Computed values

* tetragonal La5NS4 (110) (I4/mmm), 11.5 Å thick film: PET-OMat-S (machine-learned potential) surface energy σ 0.4 J/m2
* monoclinic SrLa2Ag2Al7 (C2/m), neutral H interstitial (H(i)), periodic cell with 36 atoms: vdW-DF-cx DOS near EF (about ±0.4 eV) 0.419 states/eV per atom
* rhombohedral Ti7Cr6 (10-11) (R-3m), 4.1 Å thick film: r2SCAN meta-GGA mean NN distance 2.342 Å, z_max − z_min of the slab's atomic positions 3.585 Å, shortest interatomic contact 2.059 Å
* monoclinic Ba2Fe3CuGa10 (Cm): r2SCAN meta-GGA DOS near EF (about ±0.4 eV) 0.467 states/eV per atom, spin polarization ratio near the Fermi energy -36.87 %, maximum atom-resolved spin moment 2.219 μB
* orthorhombic LiAgCu4Ga2S8 (Amm2): PET-OMat-S (machine-learned potential) G_VRH 15.35 GPa, polycrystalline Young's modulus (Hill) 42.74 GPa, frequency of the highest optical mode at Γ in the computed cell 372.0 1/cm, excess enthalpy over a mechanical mixture of I-42m AgCu2GaS4 and I-42m LiCu2GaS4 -2.080 meV atom⁻¹, νH 0.392, polycrystalline longitudinal sound velocity 4.584 km/s
* orthorhombic SrMgZn2F8 (010) (Cmmm), 3.5 Å thick film: HSE06 hybrid DFT computed band gap 5.6 eV
* spinel zinc cobaltite, neutral Zn monovacancy (V(Zn)), periodic cell with 28 atoms: SCAN+rVV10 net magnetic moment of the simulation cell (spin only) 2 μB, maximum atom-resolved spin moment 0.211 μB
* triclinic Al3Ga5P4As4 (P-1): DFT (PBEsol) calculated density 5.053 g/cm^3, mean NN distance 2.539 Å, cell parameter a 7.010 Å, lattice constant b 7.136 Å, c-axis length 7.266 Å, average distance between Al and its 6 nearest neighbours 2.585 Å